Computed values

| compound | case | theory | remark | shortest Sn-Rh bond length between adsorbate and surface [Å] |
|---|---|---|---|---|
| Sn(NMe2)4 adsorbed on bare Rh(111) | coverage 1.01 per nm², intact | rev-vdW-DF2 | partly dissociated, with a bond stretched by over 18%; at best metastable, as a reacted form is lower in r2SCAN+rVV10 | 2.74 |